1. Si<sub>6</sub>SnGe<sub>5</sub> in P31m, No. 157: PBE (remark: doubtful: it includes the strain energy of another functional's geometry) excess enthalpy over a mechanical mixture of P-6m2 SiGe and P-6m2 SiSn 9.655 meV atom⁻¹